Computed values

compound & space group & theory & formation energy per atom [eV/atom] \\
\hline
Zn20Si20AsN39 & P1 & r²SCAN & -0.9 \\